| Formula | Symmetry | Case | Method | Distance between the Ga-O neighbours that the load stretches most (at 0% biaxial strain) [Å] | Distance between the Ga-O neighbours that the load stretches most (at 0.8% biaxial strain) [Å] | Distance between the Ga-O neighbours that the load stretches most (at 2% biaxial strain) [Å] | Distance between the Ga-O neighbours that the load stretches most (at 4% biaxial strain) [Å] |
|---|---|---|---|---|---|---|---|
| Ga2O3 | C2/m | β-gallia-type structure, axes b < c < a, β = 104°, in biaxial tension in (001), equal strains in the plane, free along its normal | r²SCAN | 2.016 | 2.022 | 2.035 | 2.062 |